DFT (r2SCAN) run on Cl substituting for Ru at the coincidence interface of RuAl(110) with Ta-terminated WC-type TaN(0001), most stable site, solute coverage 1 atom per 1.51 nm², 6:10 coincidence cell, 24.7° rotation, TaN strained 1.6% and -0.5% (remark: an idealized interface, with no sites tried inside the TaN) finished: d_min(Cl-Ta) at the Cl solute = 2.41 Å, d_min(Cl-Ru) at the Cl solute = 2.44 Å, d_min(Cl-Al) at the Cl solute = 2.47 Å, Bader charge of the Cl solute = -0.96 e, Voronoi volume VV of solute Cl = 15.6 Å^3
DFT (r2SCAN) run on Cl substituting for Al at the metastable form of the coincidence interface of Al-terminated θ-CuAl2(001) with Ta-terminated WC-type TaN(0001), most stable site, solute coverage 1 atom per 1.08 nm², 3:15 coincidence cell, 15° rotation, TaN strained 0.1% and -3.7% (remark: an idealized interface, with no sites tried inside the TaN; the clean interface may be only metastable) finished: d_min(Cl-Ta) at the Cl solute = 2.43 Å, d_min(Cl-Al) at the Cl solute = 2.94 Å, d_min(Cl-N) at the Cl solute = 3.24 Å, Bader charge of the Cl solute = -0.85 e, Voronoi volume VV of solute Cl = 18.9 Å^3
DFT (r2SCAN) run on Cl substituting for Si at the tetragonal MoSi₂(110)/Ta-terminated WC-type TaN(0001) coincidence interface, most stable site, solute coverage 1 atom per 0.71 nm², 4:9 coincidence cell, 0.1° rotation, TaN strained 2.8% and 2.5% (remark: an idealized interface, with no sites tried inside the TaN) finished: d_min(Cl-Ta) at the Cl solute = 2.35 Å, d_min(Cl-Mo) at the Cl solute = 2.43 Å, d_min(Cl-Si) at the Cl solute = 2.64 Å, d_min(Cl-N) at the Cl solute = 2.96 Å, Bader charge of the Cl solute = -0.87 e, Voronoi volume VV of solute Cl = 15.0 Å^3
DFT (r2SCAN) run on Cl substituting for Al at the coincidence interface of NiAl(110) with bcc Ta(110), most favourable solute site, one atom per 0.70 nm² of interface, 2:3 surface-cell matching, twisted by 0°, Ta lattice strained 0.1% and 0.1% (remark: an idealized interface, with no sites tried inside the Ta) finished: d_min(Cl-Ta) at the Cl solute = 2.40 Å, d_min(Cl-Ni) at the Cl solute = 2.46 Å, d_min(Cl-Al) at the Cl solute = 2.86 Å, Bader charge of the Cl solute = -0.81 e, Voronoi volume VV of solute Cl = 14.9 Å^3